{"compound": "Rh5Y", "space_group": "F-43m", "method": "DFT-PBE", "magnetic moment [μB/atom]": 0.0}